{"compound": "ST12 germanium", "method": "DFT (PBE)", "calculated widest gap near the Fermi level [eV]": 0.339, "calculated gap between filled and empty levels [eV]": 0.339}